Calculated properties

r2SCAN+rVV10 predicts that Si2H6 adsorbed on bare bixbyite In2O3(111) (coverage 0.56 per nm², intact) (remark: at best metastable, as a reacted form is lower in r2SCAN+rVV10) has a shortest H_ads–In_surf bond distance of 2.37 Å, a largest change in Si-H bond length on adsorption of 0.021 Å and a largest change in Si–Si bond distance upon adsorption of 0.007 Å.
rev-vdW-DF2 gives the reaction Mo((CH3)3CN)2(N(CH3)2)2(g) + 2 SiH4(g) → MoSi2(s) + 2 CH3C(CH2)CH3(g) + 2 CH3NCH2(g) + 6 H2(g) + N2(g) (remark: this method missed its lab check, putting depositions too far uphill) a reaction energy (electronic) of 2.15 eV, a free energy change of the reaction at 200 °C, 1 bar of each gas of -3.83 eV, a free energy change of the reaction at 300 °C, 1 bar of each gas of -4.90 eV and a free energy change of the reaction at 400 °C, 1 bar of each gas of -5.98 eV.
HSE06-D3(BJ)//r2SCAN+rVV10 predicts that the reaction O-H* + InMe3 → O-InMe2* + CH4 (first ligand exchange) on OH/H-terminated GaAs(110), with one OH per surface Ga and one H per surface As (periodic surface cell, 1.35 nm²) (remark: not checked against measurements) has a reactant adsorption energy (negative if bound) of -1.13 eV, an E(separated products) − E(separated reactants) of -1.67 eV, an energy change from separated reactants to products still adsorbed on the surface of -1.88 eV and an energy required to desorb the gaseous product of 0.21 eV.
r2SCAN on HSE06 geometries gives a N dopant on an O site next to a Ge dopant on an Al site (N$_{\mathrm{O}}$–Ge$_{\mathrm{Al}}$) in corundum (Al$_2$O$_3$) (charge +1, spin 1/2, about C1 symmetry, nucleus: Al with 5 O at 1.82 to 1.98 Å and 1 N at 2.05 Å, 2.05 Å from the atom with the most spin) (remark: the sign means little, as η is near 1) a ²⁷Al quadrupolar coupling constant of -3.66 MHz.
HSE06//r2SCAN+rVV10 gives the removal of one surface atom as LaBr3(g) on initially bare hexagonal La2O3(0001), after adsorbing 11.6 HBr per nm² (1.20 nm² cell) (remark: not checked against measurements; a rebuilt layer, which a real surface needn't reach; an upper bound) a minimum removal energy over the sites sampled, any ligands coming from the surface of 4.60 eV.
HSE06 (partly with r2SCAN force constants) + T-matrix and Boltzmann transport gives Ti in an interstitial position (Ti$_{\mathrm{i}}$) in zinc-blende BP (charge state +1, 3 unpaired electrons, free-carrier scattering neglected, defect concentration 1 × 10²⁰ cm⁻³) (remark: the same calculation in r2SCAN missed its lab check on dopants that give free carriers; leaves out scattering by the defect's spin or reorientation) a mean defect-induced phonon scattering rate at 1.5 THz of 0.12 ns⁻¹, a mean defect-induced phonon scattering rate at 2 THz of 0.39 ns⁻¹, a mean defect-induced phonon scattering rate at 3 THz of 2.2 ns⁻¹, a mean defect-induced phonon scattering rate at 4 THz of 7.9 ns⁻¹, a mean defect-induced phonon scattering rate at 6 THz of 62 ns⁻¹ and a mean defect-induced phonon scattering rate at 8 THz of 180 ns⁻¹.
PBEsol on HSE06 geometries predicts that an O vacancy defect next to a B dopant on a Mg site (Vac$_{\mathrm{O}}$–B$_{\mathrm{Mg}}$) in rock-salt MgO (charge 0, spin 1/2, about Cs symmetry, nucleus: Mg with 5 O at 2.05 to 2.13 Å and 1 B at 2.48 Å, 2.48 Å from the atom with the most spin, mean of 2 alike) (remark: the isotropic part lacks core polarization) has a ²⁵Mg Fermi contact term a$_{iso}$ of -8.51 MHz and a b(²⁵Mg) = (A∥ − a)/2 of -0.82 MHz.
r2SCAN+rVV10 predicts that the etch step (*N)3SiF + FNO(g) → (*N)2SiF2 + *N(NO) (FNO breaking the Si-N back bond) on amorphous Si$_3$N$_4$ surface bearing 4.3 fluorine atoms and 4.3 NH groups per square nanometer (Si center, neighbors before reaction F (1.58 Å), N (1.73 Å), N (1.77 Å) and N (1.80 Å), scission of the 1.77 Å bond, 1.16 nm² cell) (remark: one patch of a glass that a learned potential made; one site of one small amorphous model; the surface is metastable, as it has a lower form) has a vacuum-aligned HOMO level of the starting slab of -6.24 eV and a vacuum-aligned LUMO level of the starting slab of -2.20 eV.
PBEsol predicts that a phosphorus adatom on rhodium (111) has a d(ad–Rh), shortest, most stable site of 2.23 Å, an adsorption height at the most stable site, measured from the clean surface's topmost atom of 1.62 Å, a net atomic charge from Bader analysis at the most stable site of 0.19 e, an unsigned Hirshfeld spin moment of the adatom in its ground-state adsorption site of 0.00 Bohr magnetons and an E(hcp) − E(fcc) of -0.054 eV.
B3LYP-D4/C-PCM predicts that the second reaction intermediate for hydrolysing the Si–O bond of Si(OSiH$_3$)$_2$F–OSiH$_3$ (a cluster representing SiO$_2$) under acid conditions with H$_3$O⁺ in water (3 further explicit waters, etchant at 1 mol/L, associative path; at this point: adduct) has a length of the Si–O bond to the leaving group of 1.641 Å.
PBEsol ΔSCF on r2SCAN+rVV10 geometries predicts that a C atom (bonded to O and 2 C, and to O of the surface) of intact adsorbed acetone on surface-hydroxylated m-ZrO$_2$($\bar{1}$11) (4.5 OH_br/nm²) (adsorbate coverage of 0.75 per nm²) (remark: its lab check passed, but had no case like this; a bond of the surface opens) has an E$_B$(C 1s) (adsorbate-free surface E$_{vac}$ = 0, calibrated to one experimental line) of 292.45 eV.
PBE0-D3(BJ)//ωB97X-D3(BJ) gives the gas-phase dissociative ionization e⁻ + Se(NH2)(NHtBu) → Se(NHtBu) + NH2⁺ + 2 e⁻ (remark: not checked against measurements) a 0 K thermochemical limit for the reaction of 13.25 eV.
r2SCAN molecular dynamics predicts that one impact of a neutral 25 eV H atom on bare (0001) surface of α-quartz SiO$_2$, closed by siloxane bridges (incident along the normal, aimed at a point 0.1 Å from the highest Si atom, on a line that passes 1.57 Å from O at the top and 1.51 Å from O 0.1 Å below the top, slab at 0 K, depths below the host's highest atom, negative above it) (remark: the pseudopotentials make the closest collision's repulsion too low; one trajectory, not a mean) has a projectile kinetic energy E$_k$ at time 5.8 fs of 20.57 eV, a projectile kinetic energy E$_k$ at time 6.8 fs of 21.85 eV, a projectile kinetic energy E$_k$ at time 7.7 fs of 22.19 eV and a projectile kinetic energy E$_k$ at time 8.7 fs of 22.25 eV.
r2SCAN gives the recoil ejection of HfF from the surface of fluorinated monoclinic HfO2(-111), with 18.3 F per nm² (kick 25° from the outward normal at a random open azimuth to the group HfF as a whole, which has 3 Hf-O and 4 Hf-F bonds to the surface and whose Hf lies 1.78 Å below the highest atom, 1.31 nm² cell at 0 K) an avg. Bader charge (bonded O neighbors, pre-kick) of -1.28 e.
TASK gives interstitial O near SiO$_2$ on the (0001)/(000-1) faces of 4H-SiC, model 3 (interface 1, 4H-SiC(0001) (Si face) against a-SiO$_2$, site 1.0 Å into the SiO$_2$, nearest neighbours 2 Si for charge 0 and 2 Si for charge -2) (remark: one site in one model; one charge is only metastable; the defect moves or rebonds away from this site; the same calculation in HSE06 missed its lab check) an E$_t$ − E$_v$ (0/-2), 4H-SiC of 3.27 eV.
r2SCAN+rVV10 predicts that the band of the Si-H stretch of SiH bonded to two Cl and Si (one mode per cell) at the reacting site after the step SiHCl3(g) → SiHCl2* + Cl* (at the two atoms of one dimer (bare Si and bare Si)) on otherwise Cl-terminated Si(001)-2×1 (supercell cross-section 2.4 nm²) (remark: the product may have lower forms) has a mean bond length ⟨r⟩ of the stretching bonds of 1.477 Å and a Cartesian spring constant between the bonded atoms along the internuclear axis of 17.3 eV/Å².
r2SCAN gives a Ga atom (with a share of the trapped electrons; neighbours O at 1.89, 1.90 and 1.95 Å; nearest metal Zn at 2.34 Å; 1.94 Å from the defect) at an O vacancy (charge 0; the missing O was bonded to 2 Ga and 1 Zn; nearest metals Zn at 1.5 Å, Ga at 1.9 Å, Ga at 2.4 Å, Ga at 2.9 Å and Zn at 3.2 Å) in amorphous Ga-Zn oxide (Ga:Zn = 1:2) (remark: such values missed their lab check; a learned potential made the glass; includes a lasting rearrangement of the glass) a ⁷¹Ga quadrupolar coupling constant C_Q of -29.1 MHz and a quadrupolar asymmetry of 0.15.
transition-state theory with Eckart tunneling on PBE0-D3(BJ)//ωB97X-D3(BJ) gives the gas-phase ligand exchange Rh(EtCp)(cod) + Al(CH3)3 → Rh(CH3)(cod) + Al(EtCp)(CH3)2 (cod: 1,5-cyclooctadiene) (remark: not checked against measurements) a log10 k at 100 °C (high-pressure limit, k in cm³ molecule⁻¹ s⁻¹) of -29.4, a log10 k at 200 °C (high-pressure limit, k in cm³ molecule⁻¹ s⁻¹) of -25.1, a log10 k at 300 °C (high-pressure limit, k in cm³ molecule⁻¹ s⁻¹) of -23.1 and a log10 k at 400 °C (high-pressure limit, k in cm³ molecule⁻¹ s⁻¹) of -21.9.
HSE06 on r2SCAN geometries predicts that P on the Si sublattice at the C-terminated core of the Frank partial dislocation of vacancy character in SiC in No. 186 (4H polytype, b = 1/4[0001], ξ along ⟨11-20⟩, faulted (0001) plane, lowest-energy core among those searched, 12.3 Å line length per defect) (remark: not checked against measurements) has a stable q (core site, E$_F$ − E$_V$ = E$_g$/2) of 1 e and a thermodynamically stable defect charge state in bulk, midgap Fermi level of 1 e.
HSE06 on r2SCAN geometries predicts that InP (F-43m) with Ca on 3.12% of the In sites (6.1×10²⁰ cm⁻³) (periodic array of neutral dopants, at the undoped r2SCAN+rVV10 lattice, no spin-orbit coupling) (remark: this method missed its lab check) has an increase in the optical absorption threshold energy of 0.360 eV, a m*$_{opt}$ (holes) of 0.574 mₑ and a bare plasma energy of 1.21 eV.
HSE06 on r2SCAN geometries gives a Ga atom (bonded to 5 O at 1.87 to 2.01 Å) in amorphous Ga-Zn oxide (Ga:Zn = 5:1) (defect-free, quenched sample 8) (remark: such values missed their lab check; a learned potential made the glass) a ⁷¹Ga quadrupolar coupling constant C_Q of 24.5 MHz.
LAK with a full core hole on r2SCAN geometries gives an O atom (neighbours Ga at 1.87 Å (which has 4 O), Ga at 1.91 Å (5 O), Zn at 2.02 Å (4 O)) in amorphous In-Ga-Zn oxide (In:Ga:Zn = 1:1:4) (defect-free, quenched sample 6, 1 eV broadening, energy scale calibrated to ZnO's measured peak) (remark: not checked against measurements; a learned potential made the glass) a peak absorption cross section at the oxygen K edge (1st peak out of 2) of 1.17 Mb and a peak absorption cross section at the oxygen K edge (2nd peak out of 2) of 0.51 Mb.
r2SCAN predicts that an O atom (bonded to 1 In, 2 Ga and 1 Zn at 1.88 to 2.27 Å) in amorphous oxide with a metal composition of In:Ga:Zn = 4:1:1 (defect-free quenched configuration #7) (remark: such values missed their lab check; a learned potential made the glass) has a ¹⁷O C_Q of -3.11 MHz and a quadrupolar asymmetry of 0.20.
DD-PBE0 on HSE06 geometries gives Nb on Ga's site in β-Ga2O3 in C2/m (charge +1, spin 1/2, on the Ga site with 6 O at a mean 2.00 Å, about Cs symmetry, nucleus: Nb with 6 O at 1.97 to 2.14 Å, part of the defect and with the most spin) a Voronoi atomic spin population ρ of 0.788 electrons.